First-principles data

Crystal  System  Theory  Remark  Result
low-density a-InGaZnO₄ model with ρ = 5.53 g·cm⁻³  Zn atom (bonded to 4 O; 3.79 Å from the defect) at an O vacancy (charge 0; the missing O was bonded to 2 In and 1 Ga; nearest metals Ga at 1.2 Å, In at 1.8 Å, In at 2.6 Å, Ga at 3.3 Å and Zn at 3.6 Å)  r2SCAN meta-GGA  not checked against measurements; a learned potential made the glass; with the core hole its sign may differ  initial-state Zn 1s binding-energy shift (relative to its element's mean in the defect-free film) 0.12 eV; initial-state Zn 1s binding-energy shift (relative to the same atom without the defect) -0.05 eV
bare (110) face of copper  aniline adsorbed, 1.08 nm² cell  transition-state theory on rev-vdW-DF2//r²SCAN+rVV10  this method missed its lab check on desorption  Arrhenius activation energy of molecular desorption (250 °C) 1.14 eV; log10 of the rate constant of molecular desorption in s⁻¹ (150 °C) 4.4; log10 of the rate constant of molecular desorption in s⁻¹ (250 °C) 7.0; log10 of the rate constant of molecular desorption in s⁻¹ (350 °C) 8.8; log10 of the rate constant of molecular desorption in s⁻¹ (450 °C) 10.0
bare silicon (001) surface with a 2×1 reconstruction  band of the Si-H stretch of SiH3 bonded to C (the lower in wavenumber of 2 such; 2 modes per cell) at the reacting site after the step SiH4(g) → SiH3* + H* (at the two atoms of one dimer (bare Si and bare C)), 2.4 nm² cell  r²SCAN+rVV10  not checked against measurements; this method's intensities are noisy on Si and Ge, and weak ones by twofold or more; the structure has an imaginary mode, so may not be a minimum; the product may have lower forms  infrared intensity (per cell, field normal to the surface) 0.3 km/mol
gaseous CF3CH2OCF2CHF2  name: 1,1,2,2-tetrafluoroethyl 2,2,2-trifluoroethyl ether  binary-encounter-Bethe (BEB) theory on Hartree-Fock orbitals with an ωB97M-V threshold  not checked against measurements  total electron-impact ionization cross section at 200 eV 12.9 Å²; total electron-impact ionization cross section at 500 eV 8.64 Å²; total electron-impact ionization cross section at 1000 eV 5.53 Å²
*WCl₅ + *Si → *WCl₄ + *SiCl on W(110)  -  r²SCAN+rVV10//rev-vdW-DF2  this method puts whole depositions too far uphill  reaction energy (each species adsorbed separately) -0.19 eV
two-atom system of uncharged Na and Hf in free space  lowest electronic state found, the interaction energy over the bare nuclei's repulsion  scalar-relativistic r²SCAN  not checked against measurements  screening function (0.25 Å apart) 0.166; screening function (0.3 Å apart) 0.127; screening function (0.35 Å apart) 0.0984; screening function (0.4 Å apart) 0.0776; screening function (0.45 Å apart) 0.0622; screening function (0.5 Å apart) 0.0503
SiClF adsorbate on the silicon-terminated (111) face of TiSi₂ in the C54 structure  -  RPBE//rev-vdW-DF2  the same calculation in rev-vdW-DF2 missed its lab check  formation energy (against HF(g), SiH4(g), HCl(g) and H2(g)) -1.71 eV
gaseous NiO2⁻  quartet, anion of: nickel dioxide  ωB97X-D3(BJ)  a ground state's spin is unsure  Hirshfeld charge on the Ni atom 0.18 e; Hirshfeld charge on each O atom -0.59 e; Hirshfeld spin population on the Ni atom 1.77; Hirshfeld spin population on each O atom 0.61
(112̄0) 180° domain wall in wurtzite ZnS  the armchair inversion boundary, at -4% biaxial strain across the polar axis  r²SCAN+rVV10  not checked against measurements; small changes of the gap are unreliable  calculated band gap (of a single domain, on the supercell's k-mesh) 2.67 eV; calculated band gap (with the walls, on the supercell's k-mesh) 2.76 eV; valence band edge relative to a single domain's 0.01 eV; conduction band edge relative to a single domain's 0.09 eV
clean TiN(100) surface  reaction Hf(OiPr)4 → Hf(OiPr)3* + OiPr* (Hf(OiPr)4 = tetraisopropoxohafnium), 1.78 nm² cell  rev-vdW-DF2//r²SCAN+rVV10  not checked against measurements  reaction energy (from the separated reactants to the adsorbed products, with the surface annealed) -2.15 eV
w-ZnO:Be with Be at 41.7% of cation sites  stress-free, one quasi-random Zn28Be20O48 cell, uniform polarization reversal through the layered hexagonal structure  GGA-PBEsol  the same calculation in r2SCAN+rVV10 missed its lab check; real films switch at far lower fields  intrinsic coercive field from the path's steepest slope (forward) 29.7 MV/cm; intrinsic coercive field from the path's steepest slope (backward) 30.9 MV/cm
clean Si0.75Ge0.25(001)-2×1  band of the antisymmetric Si-H stretch of SiH2 bonded to Si (one mode per cell) at the reacting site after the step Si2H6(g) → Si2H5* + H* (at the two atoms of one dimer (bare Si and bare Si)), 2.4 nm² cell  GGA-PBEsol  the product may have lower forms  mean length of the stretching bonds 1.502 Å
monoclinic As₂Se₃  substitutional H impurity at the Se site, on the 4e site with 2 As neighbours at a mean 2.41 Å  r²SCAN+rVV10 with HSE06 band edges  a charge may not be stable; this method missed its lab check on levels  zero phonon line (hole capture at charge -1) 1.06 eV; relaxation energy (hole capture at charge -1) 0.50 eV; mean phonon energy (hole capture at charge -1) 10 meV; lower bound on the Huang Rhys factor (hole capture at charge -1) 48.6; classical barrier to nonradiative capture (hole capture at charge -1) 0.16 eV; emission width at 300 K (hole capture at charge -1) 0.38 eV
amorphous Si3N4 with 4.3 NH2 and 4.3 NH per nm²  RuO4 adsorbed on a full inhibitor layer of trichloro(propyl)silane (bound by Si(nPr)Cl3 + H* → SiC3H7Cl2* + HCl; 2.6 per nm²), less one molecule per cell,, 1.16 nm² cell  transition-state theory on r²SCAN+rVV10  not checked against measurements; one patch of a glass that a learned potential made; the slab has a lower form; with estimated vibrations  Arrhenius activation energy of molecular desorption (250 °C) 0.50 eV; log10 of the prefactor of molecular desorption in s⁻¹ (250 °C) 15.4; log10 of the rate constant of molecular desorption in s⁻¹ (150 °C) 9.4; log10 of the rate constant of molecular desorption in s⁻¹ (250 °C) 10.6; log10 of the rate constant of molecular desorption in s⁻¹ (350 °C) 11.3
intermediate minimum on the potential energy surface for the gas-phase ligand exchange BCl₃ + AlI₃ → BCl₂I + AlClI₂  singlet, with both the old and the new bonds  PW6B95-D3(BJ)//ωB97X-D3(BJ)  not checked against measurements  enthalpy at 298 K relative to the separated reactants -15.9 kJ/mol
adsorbed layer of NH on Si-terminated TaSi₂(101̄2)  1.53 nm² cell  RPBE//rev-vdW-DF2  not checked against measurements; the surface itself rearranges  mean formation energy per adsorbate (2.0 per nm², against NH3(g) and H2(g)) -0.50 eV; mean formation energy per adsorbate (3.9 per nm², against NH3(g) and H2(g)) -0.39 eV; mean formation energy per adsorbate (5.9 per nm², against NH3(g) and H2(g)) -0.28 eV; mean formation energy per adsorbate (9.8 per nm², against NH3(g) and H2(g)) -0.11 eV; mean formation energy per adsorbate (11.8 per nm², against NH3(g) and H2(g)) -0.08 eV; mean formation energy per adsorbate (13.8 per nm², against NH3(g) and H2(g)) 0.00 eV